Computed values

rev-vdW-DF2 gives PbSiPAs (R3m) (at a pressure of 4 GPa) a ⟨v<sub>F</sub>⟩ of 10.42 10⁵ m/s.

DFT (PBEsol) gives CdCoO<sub>3</sub> (P4/mmm) (initially P4/mbm) a DOS near E<sub>F</sub> (about ±0.4 eV) of 0.593 states/eV per atom, a near-E<sub>F</sub> spin polarization of -64.21 %, a largest local spin magnetic moment μ<sub>spin</sub> of 1.614 μ_B and a ΔE (vs. P4/mmm phase) of -0.37 meV atom⁻¹.

SevenNet-l3i5 (machine-learned potential) predicts that HfNbO₄ (No. 109) has an elastic stiffness coefficient c<sub>44</sub> of 56.46 GPa, a Poisson's ratio from the Hill-averaged bulk and shear moduli of 0.353, a polycrystalline P-wave velocity of 6.426 km s⁻¹, a shear sound speed (polycrystalline) of 3.060 km s⁻¹ and a Θ<sub>D</sub> (elastic) of 440.8 K.

DFT (PBEsol) predicts that MnFeB<sub>2</sub> (Pmc2<sub>1</sub>) has a density of 6.873 g/cc, a mean nearest-neighbour distance of 1.966 Å, a lattice parameter a of 2.952 Å, a b of 4.034 Å, a c-axis length of 5.373 Å and a mean bond length between the Mn site and its 7 nearest neighbours of 2.146 Å.

DFT (PBE) predicts that Ni<sub>4</sub>GeSi<sub>3</sub> (Pm) (remark: doubtful: it includes the strain energy of another functional's geometry) has a formation energy per atom of -0.4 eV atom⁻¹.

AM05 gives Ir<sub>5</sub>Ni<sub>3</sub>Ge<sub>4</sub> (Pmm2) (remark: doubtful: it includes the strain energy of another functional's geometry) a formation energy per atom of -0.1 eV atom⁻¹.

WC gives TaPtAl2 (I4/mmm) a DOS near E<sub>F</sub> (about ±0.2 eV) of 0.588 states/eV per atom and a ⟨v<sub>F</sub>⟩ of 3.464 10⁵ m/s.

DFT (r2SCAN) predicts that La<sub>5</sub>Bi<sub>3</sub> (P6<sub>3</sub>/mcm) has a cell volume per atom of 35 A^3/atom.

DFT (PBEsol) gives a sheet of HfSnSSe3 (-1.5% biaxial strain in its plane) a computed energy band gap of 0.0 eV.

SevenNet-l3i5 (machine-learned potential) gives YIn<sub>2</sub>AlO<sub>6</sub> (R3) (at the lattice parameters of ScIn<sub>2</sub>AlO<sub>6</sub>) (remark: without LO-TO splitting) a maximum zone-center phonon frequency (no LO-TO splitting) of 679 cm-1.

DFT (PBEsol) predicts that InGaAlN<sub>3</sub> (P3m1) has a softest optical mode frequency at q = 0 (negative if unstable) of 91.99 cm-1.

HSE06@PBE predicts that tetragonal AgInS<sub>2</sub> has a computed lowest direct band-gap energy E<sub>dir</sub> of 1.432 eV. Measurements on AgInS2 (I-42d) find a band gap of 1.87 eV (tetragonal chalcopyrite).